Calculated properties

crystal; symmetry; system; theory; lowest ω_opt(Γ) (< 0 if imaginary) [cm^-1]
orthorhombic Ga3AlAs2Sb2; Pmm2, #25; -; MACE-MPA-0+D3(BJ) (machine-learned potential); 53.17
orthorhombic TaW3Mo4; Pmmm, #47; cell parameters taken from TaNb3Mo4; PET-OMat-S (machine-learned potential); 91.84